DFT results

According to r²SCAN, an O atom (neighbours Ga at 1.86 Å (which has 4 O), Zn at 1.99 Å (4 O), In at 2.13 Å (5 O); 1.7 Å from the defect) at an O vacancy (charge +2; the missing O was bonded to 1 In, 1 Ga and 1 Zn; nearest metals Zn at 2.0 Å, In at 2.3 Å, Ga at 2.9 Å, Zn at 3.2 Å and Ga at 3.3 Å) in low-density a-InGaZnO4 model with ρ = 4.75 g·cm⁻³ (remark: not checked against measurements; a learned potential made the glass; without the cell's charged background, about 0.2 eV higher per unit of positive charge; with the core hole its sign may differ) has an initial-state O 1s core-level binding energy shift relative to the O average in the defect-free film of 0.58 eV and an initial-state ΔBE(O 1s) vs. the same atom without the defect of 0.77 eV.
At the r²SCAN+rVV10 level, tetragonal (P42/nmc) ZrO2 doped with 12.5 at.% Ge (cation basis) (σ = 0, single SQS configuration, Zr28Ge4O64) (remark: not checked against measurements; the tetragonal cell is distorted, and is tetragonal only on average) shows an ε_∞ (mean) of 4.97.
At the r²SCAN molecular dynamics level, one impact of a neutral 4 eV Xe atom on adsorbate-free Pt(111) (θ_i = 45° from the normal, impact parameters b_1 = 1.17 Å and b_2 = 1.94 Å (both top-layer Pt), T_s = 0 K, depth = 0 at the topmost host atom, negative above) (remark: one trajectory, not a mean) shows a kinetic energy of the substrate at t = 149.3 fs of 0.48 eV, a kinetic energy of the substrate at t = 179.3 fs of 0.87 eV, a kinetic energy of the substrate at t = 215.3 fs of 0.60 eV, a kinetic energy of the substrate at t = 251.3 fs of 0.52 eV, a kinetic energy of the substrate at t = 323.3 fs of 0.78 eV and a kinetic energy of the substrate at t = 359.3 fs of 0.91 eV.
At the optB88-vdW//rev-vdW-DF2 level, dissociation of adsorbed C2H6 into 2 adsorbed CH3 on the Hf/N-terminated HfN(100) surface (remark: not checked against measurements; the program warned about an electronic state) shows a reaction energy for separately adsorbed reactants and products of -0.64 eV.
At the transition-state theory on rev-vdW-DF2//r²SCAN+rVV10 level, the reaction Mo(CO)6 → Mo(CO)5* + CO on w-CoO(0001) with a bridging OH density of 5.7 × 10¹⁴ cm⁻² (Co native oxide model) (A = 1.40 nm², P = 10 Pa) (remark: not checked against measurements; this method nearly closes the oxide's gap) shows a log10[k_des(product) (s⁻¹)] at 250 °C of 11.5.
At the r²SCAN+rVV10 level, a vacuum-separated ZrO2 (111) slab containing 8 cation planes and constructed from the non-centrosymmetric orthorhombic structure (space group Pca2_1) (c-axis polarization, per 46 Å² cell: 1 extra OH⁻ on the positive side, 1 extra H⁺ on the negative side) (remark: not checked against measurements) shows a Δd_7,8/d_bulk (cation layers counted from the positive-polarization face) of -0.4 %.
At the r²SCAN level, a Ru-for-Al substitution in α-alumina in R-3c, #167 shows a closest ruthenium–oxygen distance, charge state +2 of 1.90 Å, an off-centre displacement of the Ru atom at charge +2 of 0.04 Å, a closest ruthenium–oxygen distance, charge state +1 of 1.94 Å, an off-centre displacement of the Ru atom at charge +1 of 0.05 Å, a closest ruthenium–oxygen distance, charge state 0 of 2.01 Å and an off-centre displacement of the Ru atom at charge 0 of 0.02 Å.
At the rev-vdW-DF2 on r²SCAN+rVV10 geometries level, the reaction B-O + HF → B-F + H-O of one molecule with one B-O bond in BPSG with an atomic ratio B:P:Si = 3:2:14 (modeled as Si28B6P4O75) (one representative bond, r = 1.36 Å, attacked atom B (neighbors O ×3), leaving atom O (neighbors B ×1, Si ×1, bond angle 124°)) (remark: not checked against measurements; the glass is a bond-switching model) shows an E(pre-reaction complex) − E(empty glass) − E(free molecule) of -0.35 eV.